DFT results

r²SCAN+rVV10 gives initially pristine wurtzite-phase ZnO (101̄0) after 1 O → 2 Br exchange at 6.0 O per nm² (1.34 nm² slab cell) a mean atoms-in-molecules (AIM) charge by Bader partitioning for added Br with Zn coordination number 2 of -0.54 e and a mean Br-Zn bond distance for added Br coordinated to 2 Zn of 2.433 Å.

transition-state theory on rev-vdW-DF2//r²SCAN+rVV10 (no better than guessing on published processes) gives the initial uptake of HfCl4 after the inhibitor N,N-dimethylaniline (100 Pa; a full layer wherever it stays) on clean Ru(0001) compared with amorphous HfO₂ with an OH density of 6.7 nm⁻² (precursor pressure of 10 Pa) (remark: this method missed its lab check on sticking probabilities; first steps on ideal surfaces, not a film's selectivity; one patch of a glass that a learned potential made; the limits are for a further step that takes 1 s or no time; this approach missed its lab check on selectivity; uptake on HfO2 may be too high; uptake on Ru(0001) is rough) a lower bound on the base-10 logarithm of the uptake rate on Ru(0001) relative to HfO₂ at 150 °C of -21.3, a lower bound on the base-10 logarithm of the uptake rate on Ru(0001) relative to HfO₂ at 250 °C of -20.5, a lower bound on the base-10 logarithm of the uptake rate on Ru(0001) relative to HfO₂ at 350 °C of -19.9, an upper limit of log10 of the uptake rate on Ru(0001) over that on HfO₂ at 150 °C of -17.6, an upper limit of log10 of the uptake rate on Ru(0001) over that on HfO₂ at 250 °C of -15.0 and an upper limit of log10 of the uptake rate on Ru(0001) over that on HfO₂ at 350 °C of -13.1.

ωB97X-D3(BJ) gives gaseous Mo(iPr)Cl5⁻ (doublet, anion of: pentachloro(isopropyl)molybdenum) a θ_max(Cl–Mo–Cl) of 170 degrees.

DD-PBE0 on HSE06 geometries predicts that H in an interstitial position neighboring a missing O atom in alpha-Al₂O₃ (R3̄c) (charge 0, spin 1/2, about C1 symmetry, nucleus: Al with 1 H at 1.81 Å and 5 O at 1.85 to 2.04 Å, 3.6 Å from the atom with the most spin) (remark: this charge is never the stable one) has a quadrupole coupling constant C_Q(²⁷Al) of 4.26 MHz and a Voronoi spin population of the atom of 0.013 electrons.

HSE gives a missing Si atom neighboring B on the Si site in zinc-blende GeSi (atomically ordered alloy, global-minimum geometry for each charge state q) (remark: the spin is unsure; the pair may not be bound; not checked against measurements) a lowest principal elastic dipole moment at charge -2 and E_F = E_v (positive sign: defect expands the lattice) of -17.4 eV, a middle principal elastic dipole moment at charge -2, Fermi level at VBM (sign convention: positive expands the crystal) of -15.6 eV and a P_1 in the -2 charge state for E_F = E_v (elastic dipole principal values ordered P_1 ≥ P_2 ≥ P_3, positive for dilatation of the crystal) of -10.6 eV.

RPBE//rev-vdW-DF2 gives an adlayer of NH2 on Mo/N-terminated β-Mo2N(001) (1.08 nm² cell) (remark: not checked against measurements) an adsorbate formation energy averaged over the layer, 10.2 nm⁻², with chemical potentials set by NH₃(g) and H₂(g) of -0.22 eV, an adsorbate formation energy averaged over the layer, 11.1 nm⁻², with chemical potentials set by NH₃(g) and H₂(g) of -0.13 eV and an adsorbate formation energy averaged over the layer, 12.0 nm⁻², with chemical potentials set by NH₃(g) and H₂(g) of 0.01 eV.

optB88-vdW//rev-vdW-DF2 gives the reaction cyclo[CH(SiI2)CHCHCHCH]* → cyclo[CH(SiI)CHCHCHCH]* + I* on Co/Si-terminated CoSi(100) (remark: not checked against measurements; a bond is so stretched that an adsorbate may be little more than its pieces) a ΔE_r (each adsorbed species calculated separately) of -0.04 eV.

r²SCAN-D4/SMD//B3LYP-D4 predicts that the wet-etch step in which aqueous HF₂⁻ breaks the Hf-O bond of the HfO₂ cluster model Hf(OH)₃-OHf(OH)₃ (pathway with the entering group first bound to the metal, at 1 M etchant with 3 more explicit waters) (remark: this method missed its lab check; includes the metal's uptake of water; the metal may hold too few waters; forms with a further bridge, which can be much lower, were left out) has a relative Gibbs energy of the pre-reactive complex (25 °C, separated reactants as zero) of -60.8 kJ/mol, a relative Gibbs energy of TS1 (Hf-F formation, 25 °C, separated reactants taken as zero) of -52.4 kJ/mol, a Gibbs energy change at 25 °C from the separated reactants to the first intermediate (bond uncleaved, metal bearing a new group other than water) of -117.4 kJ/mol, a Gibbs free energy of TS2 (2 H transfers) relative to the separated reactants at 25 °C of -84.6 kJ/mol, a Gibbs free energy of the second intermediate (bond intact, new non-water ligand on the metal) relative to the separated reactants at 25 °C of -115.6 kJ/mol and a relative Gibbs energy of the third transition state (Hf-F bond formation, 25 °C, separated reactants = 0) of -86.0 kJ/mol.

HSE predicts that the N_S + V_S pair on opposite faces of a free-standing 2H-MoS₂ monolayer (remark: such values missed their lab check) has a transition level ε(+/0) measured from the VBM of 0.73 eV, a transition level ε(+/0) measured down from the CBM of 1.49 eV, an ε(+1/0) − E_vac of -5.64 eV, a transition level ε(0/-) measured from the VBM of 1.62 eV, a transition level ε(0/-) measured down from the CBM of 0.60 eV and an ε(0/-1) − E_vac of -4.75 eV.

r²SCAN+rVV10 gives the band of the N-C stretch of CH2 bonded to C and N (mixed with the rock of CH3 bonded to C; C-C stretch of CH3 bonded to C; the lower in wavenumber of 2 such; one mode per cell) at the reacting site after the step Si-H* + Hf(NEtMe)4 → Si-Hf(NEtMe)3* + HNEtMe on H-passivated Si(100)-2×1 surface made up of H–Si–Si–H dimers (1.2 nm² per periodic cell) (remark: the product may have lower forms) a harmonic vibrational frequency of 876 cm⁻¹ and an ω_harm (D in place of H) of 735 cm⁻¹.

r²SCAN+rVV10 predicts that the reaction H2O(g) → O(surface) + H2(g) on O adsorbed on clean Cu(111), coverage 13.7 nm⁻² (0.66 nm² slab cell) (remark: this method missed its lab check; a rebuilt layer, which a real surface needn't reach) has a coverage-averaged reaction energy, 0 → this coverage of 0.87 eV.

r²SCAN predicts that an asymmetric grain boundary in Os₂Al₃-type Ru₂Al₃ with boundary planes (1 0 1) and (5̄ 1̄ 2̄) and a misorientation angle of 70° has a radius of the largest empty sphere, measured to the nearest nucleus of 2.18 Å.